{"compound": "Ti2W5", "space_group": "Fmmm", "system": "-1.5% biaxial strain in the (001) plane", "method": "DFT-PBEsol", "DOS within ~0.2 eV of EF [states/eV per atom]": 0.888, "elastic strain energy [meV/atom]": 10.28, "mean in-plane stress σ∥ (positive = tensile) [GPa]": -7.023}
{"compound": "triclinic C₄H₆N₄O₃S₂", "space_group": "P1̄", "system": "at p = 6 GPa", "method": "r2SCAN+D3(BJ)-ATM", "average electron effective mass [m₀]": 2.37}
{"compound": "monoclinic Nb₁₃LiO₃₃", "space_group": "C2/m", "system": "under +1.5% shear between [100] and [010]", "method": "DFT-HSE06", "remark": "doubtful: the cells may differ in a second way, such as a distortion that only some of them made, so their differences needn't come from the stated change", "calculated energy gap [eV]": 3.33}
{"compound": "triclinic C₇H₅Br₂NO₂", "space_group": "P1̄", "system": "uniaxial strain ∥ [001]: +3%", "method": "HSE06+D3(BJ)", "calculated lowest direct band-gap energy E_dir [eV]": 3.861, "harmonic average of the effective mass of holes over crystal directions [m₀]": 3.320}
{"compound": "trigonal Ti₃Si₅C₈", "space_group": "P3m1", "method": "DFT-PBEsol", "calculated lowest direct band-gap energy E_dir [eV]": 0.702}
{"compound": "tetragonal AuPdV₂", "space_group": "P4/mmm", "method": "DFT-HSE06", "DOS within ~0.2 eV of EF [states/eV per atom]": 0.673, "mean carrier speed at the Fermi energy [10⁵ m/s]": 3.953, "Hill-averaged shear modulus GH [GPa]": 98.83, "Young's modulus E in the Hill approximation [GPa]": 256.4, "stiffness matrix element C11 [GPa]": 287.2, "stiffness matrix element C12 [GPa]": 213.8}
{"compound": "hexagonal C40 titanium disilicide", "system": "-1% (101̄0) biaxial strain", "method": "DFT (LDA)", "calculated energy gap [eV]": 0.00, "experiment": "unstrained TiSi2 (ε): band gap = 0 eV (metallic, no gap)"}
{"compound": "triclinic C₁₂H₁₄N₄O₆Zn", "space_group": "P1̄", "system": "at p = 0.5 GPa", "method": "HSE06+D3(BJ)", "calculated lowest direct band-gap energy E_dir [eV]": 4.151}